formula	symmetry	method	result
Ga2RhY5	Pbam	r2SCAN	Drude plasma frequency 2.04 eV; rms band velocity at the Fermi level 2.40 ×10⁵ m/s; product of electrical resistivity ρ and carrier mean free path λ 31.1 ×10⁻¹⁶ Ω m²; smallest principal plasma frequency 1.88 eV; plasma frequency along the direction where it is highest 2.25 eV; figure of merit ρλ along the optimal transport axis 26.9 ×10⁻¹⁶ Ω m²
V5Sb4	I4/m	r2SCAN	electric field gradient Vzz at Sb -15.6 ×10²¹ V/m²; Sb-site field-gradient asymmetry parameter 0.00; Sb NQCC (absolute value) 205 MHz; highest zero-field quadrupole resonance frequency of the Sb nuclei 61.5 MHz